X2 oxyorthosilicate-structured Y2SiO5(001) covered by CuAu(101) by r²SCAN+rVV10 (remark: this method failed a lab check: a work of adhesion's change between two substrates) -> W_sep 0.86 J/m^2, metal–substrate work of adhesion Wa (not exceeding 2σ_metal) 0.86 J/m^2, Young's contact angle 113 degrees
I4/mmm TiAl3(101)/P-3m1 NiTe2(0001) by r²SCAN+rVV10 -> W_sep 1.70 J/m^2, minimum atom–atom distance between film and substrate 2.56 angstrom, Φ(TiAl3) − Φ(NiTe2) -0.22 eV
Pnnm CrB4(001)/Pnma YScO3(110) by r²SCAN+rVV10 (remark: this method failed a lab check: work of separation) -> W_sep 1.89 J/m^2
P6_3/mmc AuSn(10-10)/Pm-3m LaMg(100) by r²SCAN+rVV10 -> W_sep 2.46 J/m^2, minimum atom–atom distance between film and substrate 2.88 angstrom, Φ(AuSn) − Φ(LaMg) 1.83 eV
Sn(100) on MoC(10−10) (tungsten carbide structure) by r²SCAN+rVV10 -> W_sep 2.13 J/m^2, metal–substrate work of adhesion Wa (not exceeding 2σ_metal) 1.19 J/m^2, Young's contact angle 0 degrees, interface distance d_int 2.12 angstrom
Fd-3m Ge(100)/P4mm PbTiO3(100) by r²SCAN+rVV10 -> W_sep 1.50 J/m^2, minimum atom–atom distance between film and substrate 1.97 angstrom, interfacial dipole 0.63 eV
SnO2-ended cubic perovskite-structured BaSnO3(001) covered by In(101) by r²SCAN+rVV10 (remark: this method failed a lab check: a work of adhesion's change between two substrates) -> W_sep 1.16 J/m^2, metal–substrate work of adhesion Wa (not exceeding 2σ_metal) 1.03 J/m^2, Young's contact angle 0 degrees
Pnma CoB(110) on P4/nmm SrHBr(001) by r²SCAN+rVV10 (remark: this method failed a lab check: work of separation) -> W_sep 0.48 J/m^2
P3_121 Se(10-10)/R-3c InF3(0001) by r²SCAN+rVV10 -> W_sep 0.25 J/m^2, minimum atom–atom distance between film and substrate 2.91 angstrom, interfacial dipole -0.42 eV
Cmcm BaPdS2(010)/P2_1/c SrNb2O6(101) by r²SCAN+rVV10 -> W_sep 0.78 J/m^2, minimum atom–atom distance between film and substrate 2.63 angstrom, interfacial dipole -1.31 eV
BN(0001) (layered boron nitride type) covered by Re(0001) by r²SCAN+rVV10 (remark: this method failed its lab check) -> W_sep 0.58 J/m^2, metal–substrate work of adhesion Wa (not exceeding 2σ_metal) 0.58 J/m^2, Young's contact angle 145 degrees
F-43m ZnTe(111)B/I4/mcm BaTe2(100) by r²SCAN+rVV10 -> W_sep 0.75 J/m^2, minimum atom–atom distance between film and substrate 2.54 angstrom, interfacial dipole 1.02 eV
Pm-3m Ba3SnO(110)/R-3 Ba2BiSbO6(10-14) by r²SCAN+rVV10 (remark: this method failed a lab check: work of separation) -> W_sep 1.17 J/m^2
I4/mmm Ba2ZnN2(110)/Ibam Ba2ZnSb2(110) by r²SCAN+rVV10 -> W_sep 0.48 J/m^2, minimum atom–atom distance between film and substrate 2.76 angstrom, interfacial dipole -0.53 eV
Pnma LaYO3(100)/F-43m VFeSb(110) by r²SCAN+rVV10 -> W_sep 2.09 J/m^2, minimum atom–atom distance between film and substrate 1.84 angstrom, interfacial dipole -1.39 eV
I4/mmm WSi2(001)/P-3m1 HfS2(0001) by r²SCAN+rVV10 (remark: this method failed a lab check: work of separation) -> W_sep 0.77 J/m^2
Pm-3m TbHg(111)/R-3m B6O(10-11) by r²SCAN+rVV10 (remark: this method failed a lab check: work of separation) -> W_sep 3.46 J/m^2
WC-ended ζ-Fe2N-structured W2C(110) covered by Pd(111) by r²SCAN+rVV10 -> W_sep 4.19 J/m^2, metal–substrate work of adhesion Wa (not exceeding 2σ_metal) 3.78 J/m^2, Young's contact angle 0 degrees, interface distance d_int 1.62 angstrom
Fddd TiSi2(001)/P4/nmm LaOF(101) by r²SCAN+rVV10 (remark: this method failed a lab check: work of separation) -> W_sep 1.27 J/m^2
P6_3/mmc Ru(0001)/Amm2 BaTiO3(010) by r²SCAN+rVV10 (remark: this method failed a lab check: work of separation) -> W_sep 1.31 J/m^2
P4_2/nmc ZrO2(001)/P-42_1m AgYTe2(001) by r²SCAN+rVV10 -> W_sep 0.62 J/m^2, minimum atom–atom distance between film and substrate 2.32 angstrom, interfacial dipole -0.17 eV
P2_1/m HfSe3(001)/P4_2/mnm SnO2(100) by r²SCAN+rVV10 -> W_sep 0.26 J/m^2, minimum atom–atom distance between film and substrate 3.13 angstrom, interfacial dipole -0.51 eV
Pnma TiSi(110)/I4/mmm Dy2O2Te(102) by r²SCAN+rVV10 (remark: this method failed a lab check: work of separation) -> W_sep 1.10 J/m^2
HfO2(001) (tetragonal zirconia type) covered by Rh(111) by r²SCAN+rVV10 (remark: this method failed a lab check: a work of adhesion's change between two substrates) -> W_sep 1.43 J/m^2, metal–substrate work of adhesion Wa (not exceeding 2σ_metal) 1.43 J/m^2, Young's contact angle 118 degrees